DFT results

The (100) surface of Ag3PSe4 [Pmn21] (7.8 Å film) was studied in HSE06 hybrid DFT, where its electron affinity equals 3.59 eV. A S dopant on a F site (SF) in a sheet of Ac1 Br1 F1 I1 (1 of 9 replaced) was studied in r2SCAN+rVV10 (remark: doubtful), where its electron affinity equals 5.78 eV. Within HISS, a S6 Sn5(010) slab [C2/m, monoclinic] (16.9-Å-thick slab) is found to have an electron affinity of 4.47 eV. Within r2SCAN meta-GGA, a (001) slab of manganese dioxide (MnO2) [Fd-3m, cubic] (6.0-Å-thick slab) (remark: not the ground state) is found to have an electron affinity of 5.32 eV. Experiment gives MnO2 (β, P42/mnm) an electron affinity of 5.29 eV (pyrolytic, high vacuum after heat treatment).